DFT results

According to HSE06 on r²SCAN geometries, an O atom (bonded to 2 In and 1 Zn at 2.02 to 2.05 Å) in amorphous mixed oxide of indium, gallium and zinc in the atomic proportions 5:1:3 (defect-free, melt-quenched sample 5) (remark: such values missed their lab check; a learned potential made the glass; the sign means little, as η is near 1) has an oxygen-17 quadrupolar coupling C_Q of 4.31 MHz.
At the PBEsol level, O at the Σ3(111)[1-10] symmetric tilt CTB of fcc Ir (GB solute coverage = 1.3 atoms nm⁻²) (remark: the same calculation in r2SCAN missed its lab check) shows a minimum segregation energy over all sites, relative to the most stable bulk Ir site (negative if bound) of -0.16 eV.
According to ωB97M-V/SMD//B3LYP-D4 with no outer waters, the aqueous species Cu(C2H3O2)3²⁻ (distorted T-shaped, singlet, ligand bound by 3 carboxyl O; ligand, in any protonation state: acetate) has a HOMO energy of -7.807 eV, an orbital energy of the possibly diffuse LUMO of 0.954 eV, a solvation free energy (continuum model) of -785.6 kJ mol⁻¹ and an electric dipole moment with respect to the center of mass of 7.39 D.
According to HSE06 on r²SCAN geometries, the metal atom (of those within 4 Å) whose 1s level changes most at interstitial H (charge +1) in amorphous Ga-Zn oxide (Ga:Zn = 2:1) (remark: such values missed their lab check; a learned potential made the glass; some sites include a lasting rearrangement of the glass) has a mean abs(C_Q) of ⁶⁷Zn for 13 sites with Zn as that atom of 26.9 MHz, a lower end of the range of ⁶⁷Zn C_Q magnitudes across 13 sites occupied by zinc of 11.0 MHz, a maximum magnitude of the ⁶⁷Zn quadrupolar coupling constant C_Q over 13 sites where that atom is Zn of 43.7 MHz, a standard deviation (1σ) of the magnitude of the ⁶⁷Zn quadrupolar coupling constant C_Q over 13 Zn sites of 8.9 MHz, a magnitude of the ⁷¹Ga quadrupole coupling constant C_Q, averaged over 19 sites where the metal is Ga of 19.5 MHz and a min abs(C_Q) of ⁷¹Ga for 19 sites with Ga as that atom of 6.8 MHz.